First-principles data

| Formula | Symmetry | Theory | Mean distance from the S site to its 4 nearest neighbours [Å] |
|---|---|---|---|
| molybdenum palladium sulfide MoPdS4 | P21/c | r2SCAN | 2.422 |
| RuAsS | P21 | r2SCAN | 2.378 |
| magnesium zinc mercury sulfide MgZnHg4S6 | Cm | HSE06 | 2.512 |